Calculated properties

Nb2ZrMgO8 (P2, monoclinic), Lu_Zr defect, 1-in-4 replacement
functional: optPBE-vdW
remark: doubtful: it includes the strain energy of another functional's geometry
energy of substitution: 2.16 eV

BaSiP2O8 (C2/m, monoclinic), As_P defect, 1-in-8 replacement
functional: PBEsol+D3(BJ)
remark: doubtful: it includes the strain energy of another functional's geometry
energy of substitution: 4.37 eV

Nb10Si7 (P-31m, trigonal), Ga_Si defect (6-fold site), 1-in-14 replacement
functional: r2SCAN
energy of substitution: 0.84 eV

cubic inverse perovskite SnBa3N, Ge_Sn defect, 1-in-8 replacement
functional: r2SCAN+D3(BJ)
remark: doubtful: it includes the strain energy of another functional's geometry
energy of substitution: 0.72 eV

Cu2ZnGeTe4 (I-4), Ag substituting for Zn, 1 in 5
functional: MS0
remark: doubtful: it includes the strain energy of another functional's geometry
energy of substitution: 0.65 eV

Pd2Ca5Ge (Fmmm, orthorhombic), Ni_Pd defect, 1-in-8 replacement
functional: PBEsol
energy of substitution: 1.29 eV

rhombohedral Bi2Te3, S_Te defect (3-fold site), 1-in-21 replacement
functional: HSE06+D3(BJ)
energy of substitution: -0.14 eV

BiSc8Sb5 (I-4, tetragonal), Sn_Sb defect (site 1 of 2), 1-in-10 replacement
functional: MS2
remark: doubtful: it includes the strain energy of another functional's geometry
energy of substitution: 0.55 eV

InTi2N MAX phase, Ag_Ti defect, 1-in-16 replacement
functional: PET-OMAD-S (machine-learned potential)
energy of substitution: 3.21 eV

Y5Te (P4/mmm, tetragonal), P_Te defect, 1-in-4 replacement
functional: HSE06
remark: doubtful: it includes the strain energy of another functional's geometry
energy of substitution: 0.45 eV

MoKPO5Cl (P4/nmm, tetragonal), Si_P defect, 1-in-4 replacement
functional: r2SCAN
energy of substitution: -0.91 eV

Bi2Sc2K2Se (I4/mmm, tetragonal), Cl_Se defect, 1-in-5 replacement
functional: r2SCAN
energy of substitution: 0.03 eV

W2VGeSi5 (I4mm, tetragonal), Ta_V defect, 1-in-4 replacement
functional: r2SCAN
energy of substitution: 0.17 eV

Cd6MgTe7 (Cm, monoclinic), Zn_Cd defect (site 3 of 3), 1-in-12 replacement
functional: r2SCAN+D3(BJ)
remark: doubtful: it includes the strain energy of another functional's geometry
energy of substitution: 0.07 eV

SnZnIrSr (R3m, rhombohedral), Sb_Sn defect, 1-in-8 replacement
functional: r2SCAN
remark: doubtful
energy of substitution: -0.34 eV

ZrBaO3 (I4/mcm, tetragonal), Te_Zr defect, 1-in-8 replacement
functional: r2SCAN
remark: doubtful: it includes the strain energy of another functional's geometry
energy of substitution: 8.95 eV

V2WTaS8 (Pmm2, orthorhombic), Fe_V defect (site 1 of 2), 1-in-4 replacement
functional: rVV10
energy of substitution: 1.14 eV

NiIrBaSi2 (I-4m2, tetragonal), Pt_Ni defect, 1-in-5 replacement
functional: HSE06
energy of substitution: -1.01 eV

NiBa3N2O (P4/mmm, tetragonal), Cl_O defect, 1-in-4 replacement
functional: r2SCAN+rVV10
energy of substitution: 1.38 eV

MgB7 (C2/m, monoclinic), Cl_B defect (site 1 of 5), 1-in-56 replacement
functional: PBEsol
energy of substitution: 6.96 eV

Au2Sn3 (R-3c), Ag substituting for Au, 1 in 12
functional: HSE06
energy of substitution: 0.64 eV

CoTa2 (I4/mcm, tetragonal), Si_Co defect, 1-in-8 replacement
functional: vdW-DF-cx
remark: doubtful: it includes the strain energy of another functional's geometry
energy of substitution: -0.81 eV

NiWTi2 (Fm-3m, cubic), Zr_Ti defect, 1-in-16 replacement
functional: r2SCAN+SOC
remark: doubtful: it includes the strain energy of another functional's geometry
energy of substitution: 0.59 eV

wurtz-kesterite ZnCu2SiS4, Ge_Si defect, 1-in-4 replacement
functional: HSE06
remark: doubtful: it includes the strain energy of another functional's geometry
energy of substitution: 0.97 eV